DFT results

At the G0W0 with spin-orbit coupling level, BiSc<sub>2</sub>SbO<sub>6</sub> in R3 shows a calculated energy gap of 4.68 eV.
At the DFT-r2SCAN level, the (114) Mn<sub>9</sub>Cu<sub>2</sub>Al<sub>5</sub> surface in P4mm shows a γ<sub>surf</sub> of 1.55 J/m2.
At the DFT-r2SCAN level, Ba<sub>2</sub>Sr<sub>4</sub>Y<sub>3</sub>W<sub>6</sub>N<sub>18</sub> in C2/m shows a calculated energy gap of 0.00 eV.
According to DFT-r2SCAN, K<sub>7</sub>Cu<sub>5</sub>Au<sub>24</sub> in Immm has an enthalpy of formation of -0.23 eV atom⁻¹.
At the r2SCAN+rVV10 level, Bi2BeTaVO9 in Cm shows an enthalpy of formation of -2.30 eV atom⁻¹.
At the DFT-r2SCAN level, the (011) RbMnZnAs<sub>2</sub> surface in Pnma shows a γ<sub>surf</sub> of 0.42 J/m2.
According to DFT-HSE06, KLiO in Pnma has a calculated energy gap of 4.12 eV.
At the DFT-r2SCAN level, MgB<sub>2</sub>C<sub>2</sub> in Pnnm shows a ρ of 2.53 g/cc, a decomposition energy ΔE<sub>d</sub> (compound minus competing phases) of -113 meV atom⁻¹ and a cohesive energy of the solid of 6.09 eV atom⁻¹.
According to DFT-r2SCAN, Pd<sub>8</sub>CuAg<sub>5</sub>Hg<sub>2</sub> in P4/mmm has a G of 38 GPa and a Young's modulus of 106 GPa.
At the DFT-r2SCAN level, Sr2Ca4Bi2MgSiO6 in Cmcm shows a K<sub>0</sub> of 57 GPa.
According to r2SCAN+rVV10, NaLa2Sb2TeSeI in P4/nmm has a ρ of 6.11 g/cc, a decomposition energy ΔE<sub>d</sub> (compound minus competing phases) of 40 meV atom⁻¹, a cohesive energy of the solid of 4.29 eV atom⁻¹ and a DOS at E<sub>F</sub> of 0.07 per eV per atom.
According to DFT-r2SCAN, LuHf2O5I in P21/c has a magnetic moment of 0.00 μB per atom.